DFT results

Pt2SSe3, Pt-site In (next to 6 Se) in a sheet, 1 in 12; r²SCAN+rVV10 (remark: doubtful: the moment doesn't fit the electron count, so bands are partly filled on this k-mesh); total spin moment ms of the cell 0.887 μB; highest spin moment of any atom 0.104 μB
tetragonal Ca3CePd4 (P4/mmm); SOGGA11; net magnetic moment μ 0.03 μB per atom
triclinic CsKC2N10O4 (P1); DFT-r2SCAN (remark: doubtful); me* 7.07 m_0
ZnCdHgS3 (Cc); DFT-HSE06; avg. distance from Cd to its 4 NNs 2.546 Å; avg. distance from Zn to its 4 NNs 2.357 Å
trigonal Ta2WMoN4 (P3m1), N-site P (next to 6 Ta), 1 in 16; DFT-PBEsol; density of states N(E) averaged over approximately EF ± 0.4 eV 0.308 states/eV per atom
tetragonal TaNb2Si2(100) (P4/mbm), 6.7 Å film; DFT-HSE06; work function φ 4.25 eV
rhombohedral Sc2SbTe (R3m), neutral missing Te atom, 28-atom cell; DFT (LDA); density of states N(E) averaged over approximately EF ± 0.4 eV 0.694 states/eV per atom
orthorhombic Ti3Ga5 (Pmmm); DFT-r2SCAN; density of states N(E) averaged over approximately EF ± 0.4 eV 0.476 states/eV per atom